First-principles data

| compound | symmetry | system | theory | result |
|---|---|---|---|---|
| BaZnO$_{2}$ | Pna2$_{1}$ | (100) slab, 6.3 Å slab | r2SCAN+D3(BJ) | surface energy 0.68 J/m² |
| Ba6Ni5O15 | R32 | - | r2SCAN | largest spin moment on one atom 1.619 μB |
| RuPt$_{2}$Au | R$\bar{3}$m | (11$\bar{2}$0) slab, 8.3 Å slab | PET-OMAD-S (machine-learned potential) | surface energy 2.12 J/m² |
| Sc$_{3}$InAl$_{2}$N$_{6}$ | C2/m | neutral vacancy on the Sc sublattice (site 2 of 2), 36-atom cell, μ$_{i}$ = μ$_{i}$(pure element) | r2SCAN | formation energy 9.45 eV |